| Formula | Space group | Case | Method | Remark | Maximum local spin moment [μB] |
|---|---|---|---|---|---|
| Cs2NaMnH6 | P-3m1 | (11-20) surface, 12.4 Å film | DFT (r2SCAN) | - | 1.720 |
| double perovskite Ba2CoReO6 | - | - | BEEF-vdW | not the ground state | 2.294 |
| CoVO4 | C2/m | (001) surface, 5.9 Å film | r2SCAN+rVV10 | - | 2.467 |
| Y2CrMnO6 | P21/c | (010) surface, 8.5 Å film | DFT (r2SCAN) | not the ground state | 3.370 |